When SnNi₄SiO₈ in No. 216 (at a pressure of 4 GPa) is calculated with HSE06, the cell volume per atom is 10 Å³ per atom.
We ran HSE06 on LaFe₂C₂ (lanthanum iron carbide) in No. 139 (under biaxial strain of +1.5% in the (001) plane) and found that its cell volume per atom is 12 Å³ per atom.